Calculated properties

Calculations on CsPb₂F₇ in Cmmm, orthorhombic with r2SCAN meta-GGA yield a formation energy of -2.43 eV/atom.

Calculations on C₁₁H₈N₂ in Cc, monoclinic with r²SCAN+rVV10 yield a number of electrons in occupied 2p states per C atom of 2.7, a mean energy of the filled carbon 2p states measured from the valence band edge of -5.04 eV, a number of electrons in occupied 1s states per H atom of 0.7, a mean energy of the filled hydrogen 1s states measured from the valence band edge of -6.35 eV, a number of electrons in occupied 2p states per N atom of 3.6 and a mean energy of the filled nitrogen 2p states measured from the valence band edge of -5.07 eV.